First-principles data

compound; space group; system; method; remark; conduction band minimum below the vacuum level [eV]; measured
trigonal cesium platinum carbide Cs2PtC2(11-20) slab; No. 164; 11.5 Å thick layer; DFT-PBE; -; 1.2; -
SnGeSe4; -; two-dimensional structure; hybrid DFT (HSE06); -; 5.4; -
WZ AlAs(10-10) slab; -; 10.5 Å thick layer; DFT-PBE; -; 3.8; AlAs (zincblende, F-43m): electron affinity 3.5 eV (298 K)
thortveitite-type Mg2As2O7; C2/m; (110) surface, 15.3 Å film; DFT-PBEsol; -; 4.2; -
orthorhombic gallium aluminum arsenide GaAlAs2(100) slab; No. 31; 8.1 Å thick layer; DFT (r2SCAN); -; 4.0; -
Ge2Si; C2/c; (001) surface, 12.9 Å film, hydrogen-capped; DFT (r2SCAN); -; 3.5; -
orthorhombic Ga5As4Sb(100) slab; No. 44; 8.2 Å thick layer; DFT-PBE; -; 3.9; -
monoclinic Sb2S3; No. 12; two-dimensional structure, layer number N = 1; PBEsol+D3(BJ); -; 4.7; -
potassium chloride KCl; -; (110)-oriented surface, 11.0 Å thick layer; HSE06@PBE; -; 1.2; KCl (Fm-3m): electron affinity 0.413 eV
trigonal TiSiC2(11-20) slab; No. 156; 8.1 Å thick layer; HSEsol; -; 3.0; -
tetragonal gallium aluminum nitride GaAlN2(110) slab; No. 123; 4.1 Å thick layer; HSE06@PBE; -; 3.0; -
orthorhombic CuAgAs2S2(100) slab; No. 31; 3.9 Å thick layer; DFT-PBE; -; 4.8; -
BCT-ZnO(100) slab; -; 11.0 Å thick layer; MS2; -; 4.7; ZnO (P63mc): electron affinity 4.2 eV (approximate)
wurtzite ZnTe(11-20) slab; No. 186; 8.6 Å thick layer; DFT-PBEsol; -; 3.2; ZnTe (F-43m): electron affinity 3.5 eV (approximate value)
orthorhombic SnGeSi4(010) slab; No. 44; d_slab = 6.0 Å, hydrogen termination; DFT-PBEsol; -; 3.3; -
WSeTe; -; two-dimensional structure, biaxially strained in-plane by +1.2%; HSE06@PBE; doubtful; 3.6; -